Within r²SCAN, Cr2CN in No. 12 is found to have a formation energy of -0.29 eV per atom. Within r2SCAN+U, ZrTiVO6 in No. 29 is found to have a mean atomic volume of 10.4 Å³ per atom. Ti4Mn2O in No. 227 was studied in r²SCAN, where its mean atomic volume equals 13.4 Å³ per atom. Within r²SCAN, Cu2ZrO3 in No. 1 is found to have a mean atomic volume of 13.3 Å³ per atom. Within r2SCAN+rVV10, Y2Mn3P4 in No. 11 is found to have a formation energy of -1.09 eV per atom. B6As in R-3m was studied in diffusion Monte Carlo on cohesion (with LDA's fixed nodes), where its DMC cohesive energy equals 5.80 eV per atom. Within r2SCAN+rVV10, Au3SeF in P63/mmc is found to have a ρ of 11.73 g/cc, an energy relative to competing phases of 281 meV per atom, a cohesive energy of the solid of 3.21 eV per atom and a total density of states (TDOS) at E_F of 0.18 per eV per atom. Within r2SCAN+rVV10, Fr2KSb in No. 216 is found to have a ρ of 5.50 g/cc. the B2 RuSi(110) surface was studied in r²SCAN, where its WF equals 4.97 eV. CoGa2Al in No. 63 was studied in r²SCAN, where its mean atomic volume equals 13.9 Å³ per atom. Within r2SCAN+rVV10, Ag2CuSbO4 in P1 (remark: the magnetic order is undecided) is found to have a magnetic moment of 0.10 μB/atom. Within r²SCAN, Hf2V5Ni3 in No. 123 is found to have a formation energy of -0.17 eV per atom. Cu2VO5 in P-1 was studied in r²SCAN, where its formation energy equals -1.43 eV per atom. Within r²SCAN, BaHgICl in No. 129 is found to have a ρ of 5.39 g/cc, an energy relative to competing phases of 99 meV per atom and a cohesive energy of the solid of 3.09 eV per atom. Within r²SCAN, Hf2CuSi3 in P-4m2 is found to have a magnetic moment of 0.00 μB/atom. CaScSi3O8(OH) in P-1 was studied in G0W0@r2SCAN, where its calculated E_g,dir − E_g (G0W0, no excitonic effects) equals 0.00 eV. Within HSE, RaAc2O4 in No. 63 is found to have a calculated electronic band gap of 4.04 eV. EuNi3N3 in No. 15 was studied in r²SCAN, where its magnetic moment equals 0.89 μB/atom. Within r2SCAN+U, Cu2PtO4 in No. 12 is found to have a calculated electronic band gap of 0.63 eV. CaNb2O4 in Pbcm was studied in r²SCAN, where its formation energy equals -2.91 eV per atom. Within BEEF-vdW, ZrNiAg2 in No. 63 (compare: mixture) is found to have a BEEF-vdW formation energy of -0.215 eV per atom, a standard deviation σ_BEEF of the formation energy E_f of 0.045 eV per atom, a spread of ΔE = E − E(competing-phase mixture) of 20 meV per atom and a share of ensemble functionals that energetically favor it over the mixture of competing phases of 18 %. YAuF6 in No. 123 was studied in r²SCAN, where its mean atomic volume equals 17.4 Å³ per atom. HfRu2Te6 in No. 14 was studied in r2SCAN+rVV10, where its formation energy equals -0.53 eV per atom. AlSi3N5 in No. 6 was studied in r²SCAN, where its formation energy equals -1.29 eV per atom. Within r²SCAN, Ba2Mg3Sn2 in No. 63 is found to have a mean atomic volume of 32.8 Å³ per atom. Na2OsF7 in No. 2 was studied in r²SCAN, where its ρ equals 4.05 g/cc, its energy relative to competing phases equals 24 meV per atom and its cohesive energy of the solid equals 4.09 eV per atom. Si3BP5 in No. 1 was studied in r2SCAN+rVV10, where its formation energy equals -0.13 eV per atom. CuZnVO4 in R3 was studied in HSE, where its B (HSE06) equals 94 GPa, its shear modulus (HSE06) equals 21 GPa and its Young's modulus E from the HSE06 hybrid functional equals 60 GPa. MgZn3Al4O10 in Pmc21 (no spin) was studied in r²SCAN, where its ρ equals 4.73 g/cc and its cohesive energy of the solid equals 5.42 eV per atom. Within r²SCAN, Sr3Sc3Sb4 in P2/m is found to have a mean atomic volume of 31.2 Å³ per atom. The (112) surface of Ca2SiO4 in I-42d was studied in r²SCAN, where its surface energy per unit area equals 1.25 J m-2. Cu4SnO4 in No. 1 was studied in r2SCAN+rVV10, where its magnetic moment equals 0.00 μB/atom.